DFT results

La4C3 (space group I-43d)
functional: r2SCAN
net magnetic moment μ: 0.00 μB/atom

alpha-MgCl2 (space group R-3m)
functional: r2SCAN+rVV10
modulus of rigidity: 14 GPa
Young's modulus of elasticity: 35 GPa

orthorhombic chromium monoboride, (130) facet, no spin
functional: PBEsol
γ_surf: 3.59 J/m^2

Cs2Au6Br (space group P-3), (11-26) surface
functional: r2SCAN+rVV10
vacuum work function: 3.26 eV

Sc2H2S (space group P63/mmc, #194), (10-12) facet
functional: r2SCAN
vacuum work function: 3.23 eV

ZrB12 (space group Fm-3m), spin-orbit: if heavy
functional: anisotropic Eliashberg theory in r2SCAN
r2SCAN superconducting critical temperature from the anisotropic Eliashberg equations with any spin–orbit coupling (SOC) correction applied: 5.2 K

SnGe7Te8 (space group R3m, #160)
functional: HSE06
calculated energy band gap: 0.55 eV

WHfRbCsB2O9 (space group Cc, #9)
functional: r2SCAN
crystallographic density Dx: 4.45 g/cm^3
energy relative to the most stable decomposition products: 32 meV per atom
cohesive energy: 6.30 eV atom⁻¹

IrTe5 (space group P-3m1, #164)
functional: r2SCAN
ratio of the second-largest to the largest principal plasma energy: 1
solar absorptance αs (flat surface): 34 %
−ε1/ε2 at 1550 nm: 0.00
reflectance at 1550 nm: 64 %
reflectance difference between polarizations at 1550 nm: 8 points

ScAsSe2S (space group P63/m, #176)
functional: HSE06
calculated energy band gap: 1.64 eV

Ca3YCu4O8 (space group I4/mmm)
functional: r2SCAN
modulus of rigidity: 68 GPa
Young's modulus of elasticity: 176 GPa

GeSiAs (space group R-3m, #166)
functional: r2SCAN+D4
net magnetic moment μ: 0.00 μB/atom

AlWP2S (space group P-3m1, #164)
functional: HSE06
calculated energy band gap: 1.05 eV

Pd2S3 (space group Pmmn, #59)
functional: r2SCAN+rVV10
crystallographic density Dx: 4.84 g/cm^3
energy relative to the most stable decomposition products: 85 meV per atom
cohesive energy: 3.93 eV atom⁻¹

Be2ClF7 (space group Cc, #9)
functional: r2SCAN+rVV10
ΔEf: -2.38 eV atom⁻¹

Nb3MnBa4O12 (space group Im-3m, #229)
functional: r2SCAN
bulk modulus: 155 GPa

Ru2Ta (space group Pnma, #62)
functional: r2SCAN
crystallographic density Dx: 14.11 g/cm^3
energy relative to the most stable decomposition products: 41 meV per atom
cohesive energy: 7.17 eV atom⁻¹
DOS(EF): 0.62 per eV per atom

Sn2Zn4SeS3Cl8 (space group Pm, #6)
functional: r2SCAN+rVV10 with independent particles and HSE06's gap, at 589 nm
optical birefringence at λ = 589 nm (provided ħω is below the direct bandgap): 0.140
n at 589 nm (for ħω < direct Eg): 2.20

Ag4Pd4ScLu (space group Amm2, #38), spin-orbit: if heavy
functional: the Boltzmann equation for a metal (r2SCAN, scaled by Ziman's formula, with PBEsol's spin-orbit correction)
ρph(77 K) from Ziman's formula (r2SCAN, with any SOC correction): 1.31 uOhm cm

AlTi2C (space group R-3m, #166)
functional: r2SCAN
average volume per atom: 13.8 Å³ per atom

MgZnIn2 (space group P4/mmm)
functional: r2SCAN+rVV10
modulus of rigidity: 14 GPa
Young's modulus of elasticity: 39 GPa

V4SrO9 (space group P4/n, #85)
functional: r2SCAN+U
ΔEf: -2.65 eV atom⁻¹

WTiO4 (space group C2/m, #12)
functional: r2SCAN+rVV10
average volume per atom: 10.6 Å³ per atom

SnAlGaO5 (space group Cm, #8), temperature: 300, grain: 20
functional: r2SCAN
lattice thermal conductivity along [001] at 300 K obtained by solving the BTE with r2SCAN force constants: 13.61 W/mK